DFT results

Formula, Space group, Case, Functional, Remark, Result
HfGaB4, Immm, -, HSE06, doubtful: it includes the strain energy of another functional's geometry, formation energy -0.28 eV/atom
orthorhombic ZnSiN2, -, applied [001]–[100] shear of +1.5%, HSE06, -, computed smallest direct gap 5.178 eV; hole mass (harmonic mean over directions) 1.079 m_e; energy relative to the unstrained cell 0.737 meV/atom; shear stress 1.539 GPa